Computed values

CH$_{3}$-terminated amorphous SiO$_{2}$ (4.1 Si-CH$_{3}$ nm⁻²), C atom (in a molecule with no bond to the surface; bonded to 3 H and C; one of 4 alike) of intact adsorbed Zr(NEtMe)4, areal coverage of 0.69 per square nanometer
functional: r²SCAN+rVV10
remark: one small patch, and a learned potential made the glass
d(C–H): 1.09 Å
bond length d(C-C): 1.53 Å
z coordinate relative to the highest non-hydrogen atom of the slab without adsorbate: 1.9 Å